We ran GGA-PBEsol on cobalt(001) (Fd3̄m) (d_slab = 4.3 Å) and found that its total magnetic moment per atom is 1.8 μB/atom.
When MgTiCu₂ (P4/mmm) is calculated with GGA-PBE, the total magnetic moment per atom is 0.1 μB/atom.
We ran GGA-PBE on AlCo (P6̄m2) and found that its total magnetic moment per atom is 0.3 μB/atom.
When ScVSn₂(100) (Pmn2₁) (d_slab = 4.2 Å) is calculated with DFT-LDA, the total magnetic moment per atom is 0.7 μB/atom.
When PtPdNi₂ (Pmmm) is calculated with GGA-PBEsol, the total magnetic moment per atom is 0.5 μB/atom.
When nickel(311) (d_slab = 8.3 Å) is calculated with DFT-LDA, the total magnetic moment per atom is 0.6 μB/atom.
We ran DFT-LDA on ZrVAs₂Cl₂ (Pm) and found that its total magnetic moment per atom is 0.1 μB/atom.
When PdNi₃(010) (P2₁/m) (d_slab = 7.2 Å) is calculated with GGA-PBEsol, the total magnetic moment per atom is 0.6 μB/atom.